First-principles data

- Zr₄Pd₂O in Fd3̄m, (111) face, outermost layer 3 Zr, subsurface ZrO₃ and, on the other side, outermost layer 3 Pd, subsurface 3 Zr: DFT (r2SCAN) avg. surface energy γ_s 1.82 J m⁻², mean tensile surface stress τ (in-plane average) 3.3 N/m
- LaAsS₃ in Pna2₁, (101) face, outermost layer a half layer of As, subsurface As and S and, on the other side, outermost layer a half layer of As, subsurface LaS: DFT (r2SCAN) avg. surface energy γ_s 0.52 J m⁻², mean tensile surface stress τ (in-plane average) 0.5 N/m
- ZrCuSi₂ in P4/nmm, (001) face, outermost layer 2 Cu, subsurface Si and, on the other side, outermost layer Si, subsurface Zr: DFT (r2SCAN) avg. surface energy γ_s 2.05 J m⁻², mean tensile surface stress τ (in-plane average) 0.7 N/m
- Ni5Pt3 in Cmmm, (001) surface, ending in Ni2Pt2 over Ni3Pt and, on the other side, ending in Ni3Pt over Ni2Pt2: DFT (r2SCAN) avg. surface energy γ_s 2.28 J m⁻², mean tensile surface stress τ (in-plane average) 2.1 N/m
- ordered Sr₀.₂₅Ca₀.₇₅F₂ in Pm3̄m, (110) face, outermost layer Ca₂F₄, subsurface SrCaF₄ and, on the other side, outermost layer SrCaF₄, subsurface Ca₂F₄: DFT (r2SCAN) avg. surface energy γ_s 0.70 J m⁻², occupied surface-state energy relative to the VBM 0.77 eV, mean tensile surface stress τ (in-plane average) 0.7 N/m
- TiCrC in P-62m, (0001) surface, ending in Ti3C over Cr3C2 and, on the other side, ending in Cr3C2 over Ti3C: DFT (r2SCAN) avg. surface energy γ_s 2.64 J m⁻², mean tensile surface stress τ (in-plane average) 5.1 N/m
- VWP₄ in Cm, (101̄) face, outermost layer P, subsurface P and W and, on the other side, outermost layer P, subsurface P and V: DFT (r2SCAN) avg. surface energy γ_s 1.33 J m⁻², mean tensile surface stress τ (in-plane average) 1.7 N/m
- Y2CdGe2 in P4/mbm, (110) surface, ending in Y over 2 Cd and, on the other side, ending in Ge over Y2Ge2: DFT (r2SCAN) avg. surface energy γ_s 1.22 J m⁻², mean tensile surface stress τ (in-plane average) 1.4 N/m
- Sc₃RuGa₂ in P4/mmm, (001) face, outermost layer Sc, subsurface Ru and, on the other side, outermost layer Ga, subsurface Sc: DFT (r2SCAN) avg. surface energy γ_s 1.42 J m⁻², mean tensile surface stress τ (in-plane average) 1.6 N/m
- ordered HfCoIrGa₀.₅Al₀.₅ in P4̄m2, (100) face, outermost layer HfCoIrAl, subsurface HfCoIrGa and, on the other side, outermost layer HfCoIrGa, subsurface HfCoIrAl: DFT (r2SCAN) avg. surface energy γ_s 2.18 J m⁻², mean tensile surface stress τ (in-plane average) 3.8 N/m
- half-Heusler titanium cobalt antimonide in F4̄3m, (111) face, outermost layer Sb, subsurface Co and, on the other side, outermost layer Ti, subsurface Co: DFT (r2SCAN) avg. surface energy γ_s 1.98 J m⁻², mean tensile surface stress τ (in-plane average) 1.0 N/m
- Ag₂ZnSnTe₃S in Cm, (010) face, outermost layer a half layer of Ag, subsurface Te and, on the other side, outermost layer a half layer of Ag, subsurface ZnSnTeS: r2SCAN+rVV10 avg. surface energy γ_s 0.48 J m⁻², mean tensile surface stress τ (in-plane average) 0.9 N/m
- La4V5Si4O22 in C2/m, (100) surface, ending in 2 O over 3 V and, on the other side, ending in LaO2 over O: DFT (r2SCAN) avg. surface energy γ_s 1.30 J m⁻², mean tensile surface stress τ (in-plane average) -0.4 N/m
- HoAgPb in P6₃mc, (101̄2) face, outermost layer Ag, subsurface Pb and, on the other side, outermost layer Pb, subsurface Ho₂Ag: DFT (r2SCAN) avg. surface energy γ_s 1.02 J m⁻², mean tensile surface stress τ (in-plane average) 1.0 N/m
- Ag2CdZn3Ga2S8 in P1, (001) surface, ending in AgGaS2 over S and, on the other side, ending in S over 2 Zn: DFT (r2SCAN) avg. surface energy γ_s 0.44 J m⁻², mean tensile surface stress τ (in-plane average) 0.2 N/m
- Nd2CuO4-type La₂PdO₄, (101) face, outermost layer PdO, subsurface O and, on the other side, outermost layer O, subsurface La: DFT (r2SCAN) avg. surface energy γ_s 1.05 J m⁻², mean tensile surface stress τ (in-plane average) 1.2 N/m